Simulation summary

rhombohedral Li$_{2}$InBiBr$_{6}$ (R-3, No. 148) by TM => E$_{form}$ -1.20 eV/atom
orthorhombic MnCo$_{5}$Tl$_{6}$ (Cmmm, No. 65) by optPBE-vdW (remark: doubtful: it includes the strain energy of another functional's geometry) => E$_{form}$ 0.66 eV/atom
monoclinic ordered Zr$_{0.5}$Ti$_{0.5}$Se$_{2}$ (P2/m, No. 10) by r2SCAN+rVV10 (remark: doubtful: it includes the strain energy of another functional's geometry) => E$_{form}$ -1.42 eV/atom
monoclinic NiS$_{2}$F$_{2}$ (C2/m, No. 12) by r2SCAN+rVV10 => E$_{form}$ -1.08 eV/atom
monoclinic Zr$_{2}$SOH$_{2}$Br$_{2}$ (Pm, No. 6) by r2SCAN+D3(BJ) => E$_{form}$ -1.73 eV/atom
rhombohedral Ca$_{2}$IrBiO$_{6}$ (R-3, No. 148) by MACE-MPA-0 (machine-learned potential) => E$_{form}$ -1.91 eV/atom
orthorhombic Zr$_{2}$TiPd$_{2}$Si$_{3}$ (Cmc2$_{1}$, No. 36) by optPBE-vdW (remark: doubtful: it includes the strain energy of another functional's geometry) => E$_{form}$ -0.82 eV/atom
trigonal Ti$_{6}$PdSn (P-3, No. 147) by BEEF-vdW (remark: doubtful: it includes the strain energy of another functional's geometry) => E$_{form}$ -0.30 eV/atom
Lu2Si2O7 (C2/m) by MACE-MPA-0 (machine-learned potential) => E$_{form}$ -3.46 eV/atom
orthorhombic Cu$_{2}$TiSeTe$_{2}$ (Cmc2$_{1}$, No. 36) by DFT-r2SCAN => E$_{form}$ -0.48 eV/atom
monoclinic Zn$_{2}$WO$_{4}$ (C2/c, No. 15) by DFT-PBEsol => E$_{form}$ -1.62 eV/atom
CrPd5Cu2 (I4/mmm) by DFT (LDA) (remark: not the ground state; doubtful: it includes the strain energy of another functional's geometry) => E$_{form}$ -0.02 eV/atom
monoclinic C$_{14}$H$_{8}$S$_{2}$ (P2$_{1}$/c, No. 14) by SevenNet-l3i5+D3(BJ) (machine-learned potential) => E$_{form}$ 0.00 eV/atom
orthorhombic CsY$_{2}$H$_{7}$ (Cmmm, No. 65) by DFT-HSE06 => E$_{form}$ -0.47 eV/atom
tetragonal CoAu$_{2}$Pd (P4/mmm, No. 123) by MACE-MPA-0 (machine-learned potential) => E$_{form}$ 0.10 eV/atom
Ca2TaHfO6 (R3) by DFT-HSE06 (remark: doubtful: it includes the strain energy of another functional's geometry) => E$_{form}$ -3.11 eV/atom
orthorhombic Fe$_{2}$AuNi$_{4}$ (Imm2, No. 44) by PET-OMat-S (machine-learned potential) => E$_{form}$ 0.03 eV/atom
tetragonal Hf$_{2}$ZrSiS$_{8}$ (P-42m, No. 111) by GAM => E$_{form}$ -0.75 eV/atom
tetragonal CaCoCuSi$_{2}$ (I-4m2, No. 119) by DFT-r2SCAN (remark: doubtful: a missing or small moment may come from starting with too little spin, or none) => E$_{form}$ -0.42 eV/atom
tetragonal Bi$_{2}$FeAlO$_{6}$ (P4/mmm, No. 123) by WC (remark: doubtful: it includes the strain energy of another functional's geometry) => E$_{form}$ -1.54 eV/atom
tetragonal HfCo$_{4}$Ge$_{3}$ (I4/mmm, No. 139) by DFT-HSE06 (remark: doubtful: it relaxed to a cell whose proportions differ from the given one's by over 8%) => E$_{form}$ -0.20 eV/atom
monoclinic Hf$_{4}$CoNi$_{3}$Si$_{4}$ (Pm, No. 6) by DFT-PBEsol => E$_{form}$ -0.95 eV/atom
tetragonal Au$_{2}$AgSb (P4/mmm, No. 123) by DFT-r2SCAN => E$_{form}$ 0.06 eV/atom
tetragonal LaIrFeB$_{2}$ (I-4m2, No. 119) by r2SCAN+rVV10 => E$_{form}$ -0.48 eV/atom
orthorhombic CuAlTe$_{2}$ (Ama2, No. 40) by MACE-MPA-0 (machine-learned potential) => E$_{form}$ -0.34 eV/atom
rhombohedral MgHg$_{2}$ZnSe$_{4}$ (R3m, No. 160) by DFT-r2SCAN => E$_{form}$ -0.67 eV/atom
monoclinic MgHfZnCd (Cm, No. 8) by DFT-PBEsol => E$_{form}$ -0.10 eV/atom
hexagonal HfMoS$_{2}$Te$_{2}$ (P-6m2, No. 187) by SOGGA (remark: doubtful: it includes the strain energy of another functional's geometry) => E$_{form}$ -0.84 eV/atom
orthorhombic Co$_{5}$Pb (Cmmm, No. 65) by MS2 (remark: doubtful) => E$_{form}$ 0.16 eV/atom
monoclinic Mg$_{4}$HgS$_{2}$Te$_{3}$ (Cm, No. 8) by WC (remark: doubtful: it includes the strain energy of another functional's geometry) => E$_{form}$ -0.87 eV/atom
orthorhombic CsH$_{2}$PO$_{4}$ (Fdd2, No. 43) by DFT-r2SCAN => E$_{form}$ -2.00 eV/atom [measured: CsH2PO4 (P21/m): formation enthalpy -374 kcal/mol (298 K)]
orthorhombic Ca$_{3}$SiO (Imma, No. 74) by DFT-r2SCAN => E$_{form}$ -1.64 eV/atom